{"compound": "bare Cu(111) versus bare amorphous Al2O3", "system": "initial uptake of methoxo(methyl)bis(methylcyclopentadienyl)hafnium with no inhibitor, precursor at 10 Pa", "method": "transition-state theory on rev-vdW-DF2//r2SCAN+rVV10 (no better than guessing on published processes)", "remark": "this method missed its lab check on sticking probabilities; first steps on ideal surfaces, not a film's selectivity; one patch of a glass that a learned potential made; the limits are for a further step that takes 1 s or no time; this approach missed its lab check on selectivity; uptake on Cu(111) may be too high; uptake on bare Al2O3 may be too high", "lower limit of log10 of the uptake rate on Cu(111) over that on bare Al2O3 (150 °C)": -11.7, "lower limit of log10 of the uptake rate on Cu(111) over that on bare Al2O3 (250 °C)": -10.9, "lower limit of log10 of the uptake rate on Cu(111) over that on bare Al2O3 (350 °C)": -10.3, "upper limit of log10 of the uptake rate on Cu(111) over that on bare Al2O3 (150 °C)": -3.4, "upper limit of log10 of the uptake rate on Cu(111) over that on bare Al2O3 (250 °C)": -4.2, "upper limit of log10 of the uptake rate on Cu(111) over that on bare Al2O3 (350 °C)": -3.5}